Simulation summary

Sn at the Σ13 (431)[-111] symmetric tilt grain boundary in bcc Mo, one impurity atom per 1.01 nm² / DFT-r2SCAN (remark: not checked against measurements) / E_seg^FS (substitutional site in bulk Mo → most stable site on either fracture surface, negative = bound) -2.72 eV